Crystal & Functional & Remark & Electron barrier [eV] & Hole barrier [eV] \\
\hline
tetragonal AgInSe2(110) with a bcc Na(110) overlayer & r2SCAN+rVV10 with HSE06 band edges & this method failed a lab check: a barrier's change between two metals on one substrate & -0.557 & 1.44 \\
tetragonal SrMoO4(112) with a fcc Ag(111) overlayer & r2SCAN+rVV10 with HSE06 band edges & this method failed a lab check: a barrier's change between two metals on one substrate & 0.978 & 4.20 \\
cubic AgBr(110) with a monoclinic NbTe2(20-1) overlayer, coincidence cell 2 & r2SCAN+rVV10 with HSE06 band edges & this method failed a lab check: a barrier's change between two metals on one substrate & 1.27 & 0.670 \\
cubic C(100) with a cubic ScPt3(100) overlayer & r2SCAN+rVV10 with HSE06 band edges & this method failed a lab check: a barrier's change between two metals on one substrate & 4.33 & 0.974 \\